Computed values

compound  space group  functional  energy of formation [eV per atom]
InAlO3  R32  MACE-MPA-0+D3(BJ) (machine-learned potential)  -2.44